Computed values

Formula & System & Theory & Remark & Result \\
\hline
amorphous InGaZnO4 (cooled at 3 K/ps) & In atom (bonded to 6 O at 2.05 to 2.56 Å), defect-free, quenched sample 2 & r2SCAN with semicore states & such values missed their lab check, which had only other elements; a learned potential made the glass & ¹¹⁵In quadrupolar coupling constant C_Q 343 MHz \\
non-crystalline In-Zn oxide of metal composition In:Zn = 1:3 & In atom (bonded to 4 O; to 5 O without the defect; 2.45 Å from the defect) at an O vacancy holding one H (charge +1; as H on metal; the missing O was bonded to 2 In and 2 Zn; nearest metals Zn at 1.8 Å, Zn at 2.3 Å, In at 2.5 Å, In at 2.6 Å and Zn at 2.8 Å) & LAK on r2SCAN geometries & such values missed their lab check, which had only other elements; a learned potential made the glass & ¹¹⁵In quadrupolar coupling constant C_Q -152 MHz \\
non-crystalline In-Ga oxide of metal composition In:Ga = 1:5 & In atom (bonded to 5 O at 2.07 to 2.37 Å), sample 1, generated by quenching, no defect introduced & DFT (r2SCAN) & such values missed their lab check, which had only other elements; a learned potential made the glass & ¹¹⁵In quadrupolar coupling constant C_Q 395 MHz; η (EFG) 0.21 \\
amorphous In-Ga-Zn oxide (In:Ga:Zn = 3:2:1) & In atom (bonded to 4 O; to 5 O without the defect; 3.11 Å from the defect) at an O vacancy holding one H (charge +1; as H on metal; the missing O was bonded to 2 In, 1 Ga and 1 Zn; nearest metals Ga at 1.9 Å, Zn at 2.5 Å, In at 2.7 Å, In at 3.1 Å and In at 3.6 Å) & HSE06 on r2SCAN geometries & such values missed their lab check, which had only other elements; a learned potential made the glass; the sign means little, as η is near 1 & ¹¹⁵In quadrupolar coupling constant C_Q 211 MHz \\
amorphous In-Zn oxide (In:Zn = 1:1) & In atom (bonded to 5 O; to 6 O without the defect; 2.34 Å from the defect) at an O vacancy (charge 0; the missing O was bonded to 2 In and 2 Zn; nearest metals Zn at 1.6 Å, In at 2.0 Å, Zn at 2.1 Å, In at 2.3 Å and Zn at 3.4 Å) & DFT (r2SCAN) & such values missed their lab check, which had only other elements; a learned potential made the glass; it may ionize in a larger cell & ¹¹⁵In quadrupolar coupling constant C_Q -236 MHz; η (EFG) 0.11 \\
amorphous In2O3 & In atom (bonded to 6 O at 2.10 to 2.35 Å), defect-free, quenched sample 2 & DFT (r2SCAN) & such values missed their lab check, which had only other elements; a learned potential made the glass & ¹¹⁵In quadrupolar coupling constant C_Q -238 MHz; η (EFG) 0.29 \\
a-In–Ga–Zn–O with cation ratio In:Ga:Zn = 4:1:1 & In atom (bonded to 6 O at 2.14 to 2.30 Å) (the higher in coupling of 2 such), sample 4, generated by quenching, no defect introduced & DFT (r2SCAN) & such values missed their lab check, which had only other elements; a learned potential made the glass & ¹¹⁵In quadrupolar coupling constant C_Q 94 MHz; η (EFG) 0.58 \\
a-In–Ga–Zn–O with cation ratio In:Ga:Zn = 3:1:1 & In atom (bonded to 6 O at 2.15 to 2.32 Å), sample 3, generated by quenching, no defect introduced & DFT (r2SCAN) & such values missed their lab check, which had only other elements; a learned potential made the glass & ¹¹⁵In quadrupolar coupling constant C_Q -142 MHz; η (EFG) 0.45 \\
a-In–Ga–Zn–O with cation ratio In:Ga:Zn = 2:1:2 & In atom (bonded to 5 O at 2.08 to 2.20 Å), sample 3, generated by quenching, no defect introduced & HSE06 on r2SCAN geometries & such values missed their lab check, which had only other elements; a learned potential made the glass & ¹¹⁵In quadrupolar coupling constant C_Q -176 MHz \\
non-crystalline In-Zn oxide of metal composition In:Zn = 2:1 & In atom (bonded to 6 O; 3.79 Å from the defect) at interstitial H (charge +1; as a hydroxyl; nearest metals Zn at 2.3 Å, In at 2.6 Å, In at 2.6 Å, Zn at 2.6 Å and In at 2.9 Å) & HSE06 on r2SCAN geometries & such values missed their lab check, which had only other elements; a learned potential made the glass; the sign means little, as η is near 1 & ¹¹⁵In quadrupolar coupling constant C_Q 132 MHz \\
amorphous In-Ga oxide (In:Ga = 3:1) & In atom (bonded to 6 O; to 5 O without the defect; 3.42 Å from the defect) at an O vacancy (charge 0; the missing O was bonded to 3 In and 1 Ga; nearest metals Ga at 1.5 Å, In at 1.8 Å, In at 2.4 Å, In at 3.3 Å and Ga at 3.3 Å) & DFT (r2SCAN) & such values missed their lab check, which had only other elements; a learned potential made the glass; the sign means little, as η is near 1 & ¹¹⁵In quadrupolar coupling constant C_Q 196 MHz; η (EFG) 0.96 \\
a-In–Ga–Zn–O with cation ratio In:Ga:Zn = 4:2:3 & In atom (bonded to 5 O; 3.47 Å from the defect) at an O vacancy (charge +2; the missing O was bonded to 2 In and 2 Zn; nearest metals In at 2.2 Å, Zn at 2.3 Å, Zn at 2.4 Å, In at 2.5 Å and In at 3.4 Å) & DFT (r2SCAN) & such values missed their lab check, which had only other elements; a learned potential made the glass & ¹¹⁵In quadrupolar coupling constant C_Q -140 MHz; η (EFG) 0.59 \\
amorphous In-Ga-Zn oxide (In:Ga:Zn = 5:1:3) & In atom (bonded to 6 O; 3.05 Å from the defect) at interstitial H (charge +1; as a hydroxyl; nearest metals In at 2.5 Å, In at 2.5 Å, In at 3.0 Å, In at 3.0 Å and In at 3.0 Å) & DFT (r2SCAN) & such values missed their lab check, which had only other elements; a learned potential made the glass & ¹¹⁵In quadrupolar coupling constant C_Q -207 MHz; η (EFG) 0.57 \\
a-In–Ga–Zn–O with cation ratio In:Ga:Zn = 10:1:1 & In atom (bonded to 5 O at 2.05 to 2.27 Å), sample 1, generated by quenching, no defect introduced & r2SCAN with semicore states & such values missed their lab check, which had only other elements; a learned potential made the glass; the sign means little, as η is near 1 & ¹¹⁵In quadrupolar coupling constant C_Q -200 MHz \\
amorphous In-Zn oxide (In:Zn = 5:1) & In atom (bonded to 5 O at 2.08 to 2.25 Å), defect-free, quenched sample 1 & DFT (r2SCAN) & such values missed their lab check, which had only other elements; a learned potential made the glass; the sign means little, as η is near 1 & ¹¹⁵In quadrupolar coupling constant C_Q 134 MHz; η (EFG) 0.95 \\
a-In–Ga–Zn–O with cation ratio In:Ga:Zn = 2:1:1 & In atom (bonded to 5 O at 2.07 to 2.28 Å), sample 4, generated by quenching, no defect introduced & LAK on r2SCAN geometries & such values missed their lab check, which had only other elements; a learned potential made the glass & ¹¹⁵In quadrupolar coupling constant C_Q -193 MHz \\